Computed values

matlockite-type BaFI in P4/nmm, (100) surface, 9.2 Å film by BLYP → calculated band-gap energy 3.63 eV
La3Pt2NiSn3 in P-62m, hexagonal, (10-10) surface, 6.6 Å thick layer by GGA-PBEsol → work function 2.79 eV
HfPt2S3Se3, sheet by HSE12s → calculated largest eigenvalue gap in the neighborhood of the Fermi level 1.588 eV, calculated energy gap between occupied and unoccupied states 1.588 eV
chalcopyrite silver gallium selenide by r²SCAN → electron band mass 0.10 mₑ
CaTaIr in P4/nmm, (101) surface, 3.7 Å film by vdW-DF-C09 (remark: doubtful: it includes the strain energy of another functional's geometry) → E_surf 1.98 J/m2
SrRu2Ge2 in I4/mmm, tetragonal, (101) surface, 4.0 Å thick layer by r²SCAN → mean density of states in a window of roughly ±0.2 eV centred on E_F 0.853 states/eV per atom
SrCoAsO6 in P312, trigonal, neutral interstitial fluorine atom (F_i), 27-site supercell by r²SCAN → net magnetic moment of the simulation cell (spin only) 3 Bohr magnetons, largest atomic spin magnetic moment 1.213 Bohr magnetons
In2Ga2S5Se in C2, monoclinic, (100) surface, 4.6 Å thick layer by HSE → mean distance to the closest neighbouring atom 2.411 Å, film thickness measured between the outermost atomic centers 3.153 Å, shortest interatomic distance d_min 2.310 Å
RuFe2Al3 in P4/mmm by PBEsol+SOC → net magnetization 0.28 μB per atom
Y2PtSi3 in P6/mmm, hexagonal by r2SCAN+SOC → mean density of states in a window of roughly ±0.4 eV centred on E_F 0.302 states/eV per atom
Fe2Co5Pd5 in C2/m by HSE (remark: doubtful: the cells may be in different spin or electronic states, so their differences needn't come from the stated change) → net magnetization 1.55 μB per atom
Pt4AgZn5 in P4/mmm, neutral Zn vacancy (site 2 of 3), 40-atom cell by r2SCAN+SOC → mean density of states in a window of roughly ±0.4 eV centred on E_F 0.234 states/eV per atom
AsSeCl in C2/m, monoclinic, 2D slab, layer count 3 by rVV10 → electron band mass 0.25 mₑ
Rb2NaAlH6 in Fm-3m, cubic by GGA-PBEsol → calculated largest eigenvalue gap in the neighborhood of the Fermi level 2.145 eV, calculated energy gap between occupied and unoccupied states 2.145 eV
TaTcIrAl in F-43m, cubic by MN15-L → mean density of states in a window of roughly ±0.4 eV centred on E_F 0.057 states/eV per atom
MgCu2SiSe4 in Pmn21, orthorhombic, nickel at the copper position (Ni_Cu), 1 in every 8 substituted by r2SCAN+rVV10 → calculated largest eigenvalue gap in the neighborhood of the Fermi level 0.754 eV, calculated energy gap between occupied and unoccupied states 0.754 eV
AuSn4Sb3 in Pmn21, orthorhombic, neutral tin-on-gold antisite (Sn_Au), relative to the pure elements, supercell of 32 atoms by vdW-DF2 (remark: doubtful: it includes the strain energy of another functional's geometry) → energy of formation 0.46 eV
In5Ga2As7 in R3m, rhombohedral, neutral missing indium atom (v_In) (site 2 of 5), relative to the pure elements, supercell of 42 atoms by r2SCAN+D3(BJ)-ATM (remark: doubtful: it includes the strain energy of another functional's geometry) → energy of formation 3.76 eV
Hf2TiSi2 in C2/m, monoclinic by rev-vdW-DF2 → mean density of states in a window of roughly ±0.4 eV centred on E_F 0.667 states/eV per atom
TaW in P4/nmm, tetragonal, niobium at the tantalum position (Nb_Ta), 1 in every 16 substituted by r2SCAN+SOC (remark: doubtful: it includes the strain energy of another functional's geometry) → ΔE_sub 0.09 eV
Nb2Ru6B in Fm-3m, Ti substituting for Nb, 1 in 8 by HSE → ΔE_sub -0.03 eV
Fe2Pt, (001)-oriented slab, ca. 11 Å thick by LDA → calculated band-gap energy 0.00 eV
WTi3Mo2C6 in C2/m, monoclinic by vdW-DF2 → mean density of states in a window of roughly ±0.4 eV centred on E_F 0.353 states/eV per atom
Rh2Co3Ni in P3m1, trigonal by GGA-PBEsol → frequency of the lowest Γ-point optical mode (negative values denote imaginary frequencies) 77.48 cm^-1